Computed values

BLYP predicts that the (010) surface of CaP4 [P21/c] (12.9 Å film) has an electron affinity (EA) of 3.36 eV.

LDA predicts that As4 Ca2 Ni1 Pd3 [No. 115] has a DOS near EF (about ±0.4 eV) of 0.523 states/eV per atom.

HSE predicts that Hf5 Nb1 Rh4 [No. 123] (remark: doubtful: it includes the strain energy of another functional's geometry) has a formation energy of -0.81 eV/atom.

optB88-vdW gives a neutral Ga vacancy (site 2 of 2) in Cu11Ga3 [Pm] (28-atom cell) a DOS near EF (about ±0.4 eV) of 0.292 states/eV per atom.

GGA-PBEsol predicts that Mg2 Pd3 Sn2 [No. 160] has a cell volume per atom of 18.1 Å³ per atom.

HSE predicts that the (100) surface of Pt4Ni4Ga [I4/mmm] (7.8 Å film) (remark: doubtful: the cells may be in different spin or electronic states, so their differences needn't come from the stated change) has a DOS near EF (about ±0.2 eV) of 0.310 states/eV per atom, a degree of spin polarisation around EF of -4.05 % and a largest atomic spin magnetic moment of 1.240 μ_B.

r2SCAN+D3(BJ)+SOC predicts that the (101) surface of Au2Zn2In [I4/mmm] (10.7 Å film) (remark: doubtful: it includes the strain energy of another functional's geometry) has a surface energy per unit area of 1.14 J/m^2.

GGA-PBEsol predicts that Hf5 Si6 Ti1 [No. 5] has a bulk modulus B0 of 159 GPa.

HSEsol gives the (110) surface of Sc4TiIr5 [P4/mmm] (8.7 Å film) (remark: doubtful: it includes the strain energy of another functional's geometry) a surface energy per unit area of 2.35 J/m^2.

WC gives YTaN2O [Pmc21] (remark: doubtful: it includes the strain energy of another functional's geometry) a formation energy of -2.06 eV/atom.

LDA predicts that a sulfur substitutional on nitrogen (S_{N}) (next to 1 B) in B2 La2 N3 Ni2 Y1 [No. 139] (site fraction 1/15) has a DOS near EF (about ±0.4 eV) of 0.386 states/eV per atom.

GGA-PBEsol predicts that a neutral lithium interstitial defect (Li_{i}) in Ba2 Ni1 O6 U1 [No. 225] (40-atom simulation cell) has a computed largest energy gap near the Fermi level of 0.846 eV and a computed HOMO-LUMO gap of 0.000 eV.

HSE gives the (001) surface of HfTi4N4 [I4/m] (4.2 Å film) a computed electronic band gap of 0.00 eV.

HSE12s gives a (101) slab of Si3 V1 W4 [No. 140] (slab thickness = 10.7 Å) (remark: doubtful: it includes the strain energy of another functional's geometry) a surface energy per unit area of 2.67 J/m^2.

HSE gives Co1 Pd1 Ti4 [No. 123] a computed electronic band gap of 0.00 eV.

r2SCAN+D3(BJ)-ATM predicts that a neutral missing sulfur atom (V_{S}) (site 4 of 6) in S6 Se1 Zn7 [No. 160] (42-atom supercell, elemental reference states) has a defect formation energy of 4.25 eV.